| formula | symmetry | method | result |
|---|---|---|---|
| sodium copper selenide (NaCuSe) | P6̄m2 | DFT-PBEsol | DOS within ~0.2 eV of E_F 0.041 states/eV per atom; Voigt–Reuss–Hill shear modulus 19.89 GPa; Young's modulus E in the Hill approximation 51.94 GPa; elastic stiffness coefficient c11 127.7 GPa; elastic stiffness coefficient c12 64.29 GPa; elastic stiffness coefficient c13 10.85 GPa |
| Y-Ag-In compound YAgIn₅ | P4/mmm | DFT-PBEsol | min. optical phonon freq. at Γ (imag. as negative) 54.58 1/cm; ρ_ab (phonon-limited, 300 K) 17.34 μΩ-cm; phonon-limited resistivity along the c axis at 300 K 24.77 μΩ-cm; electron-phonon mass enhancement parameter λ 0.529; mean free path l_e of conduction electrons at 300 K 7.331 nm |